First-principles data

Compound	Symmetry	System	Method	Remark	Result	expt.
trigonal WNbS3Te	P3m1, no. 156	Ta_Nb, 1 in 4	PBE+D3(BJ)	doubtful	N(E) within ~0.4 eV of E_F 0.470 states/eV per atom	-
orthorhombic Ge3Si5	Amm2, no. 38	neutral V_Ge (site 1 of 2), 32-atom cell	r²SCAN	-	mean outward relaxation of the nearest neighbours around the defect -0.226 Å; largest displacement of a host atom 0.263 Å	-
orthorhombic W2MoSi6(001) surface	C222, no. 21	19.8 Å film	GGA-PBEsol	-	E_surf 2.3 J/m²	-
monoclinic Ta3Ge2Si4	C2, no. 5	-	GGA-PBE	-	a-axis length 4.874 Å; lattice parameter b 8.442 Å; c-axis lattice parameter 6.664 Å	-
rhombohedral GaAlO3(0001) surface	R-3, no. 148	8.8 Å film	LDA	-	E_vac − E_CBM 3.4 eV	-
PbSiGe2	P-4m2	Sb substituting for Si, 1 in 8	LDA	doubtful: it includes the strain energy of another functional's geometry	ΔE_sub 0.4 eV	-
α-rhodium sesquioxide(0001) surface	-	18.7 Å film	GGA-PBE	-	E_vac − E_CBM 4.5 eV	-
CoCu	P-6m2	(11-20) surface, 7.4 Å film	RPBE	-	electron work function 4.2 eV	-
trigonal H2Cd2O2BrCl	P3m1, no. 156	S_Br, 1 in 4	GGA-PBEsol	-	a-axis length 3.658 Å; c-axis lattice parameter 10.55 Å; average of the 6 shortest interatomic distances from the doping site 2.731 Å; lattice volume change on a per-atom basis -0.669 %	-
tetragonal NbCrC(100) surface	P4/nmm, no. 129	6.2 Å film	GGA-PBEsol	-	average distance from each atom to its closest neighbor 1.998 Å; vertical distance between the film's topmost and bottommost nuclei 4.599 Å; shortest interatomic contact 1.884 Å	-
Au	Im-3m	(110) surface, 11.5 Å film	GGA-PBE	doubtful: it includes the strain energy of another functional's geometry	E_surf 0.7 J/m²	Au (fcc, Fm-3m): mean surface energy 1.4 J/m² (solid surface tension)
Si3C2Ge	C2221	-	GGA-PBE	-	hole effective mass (harmonic mean over directions) 0.390 m₀	-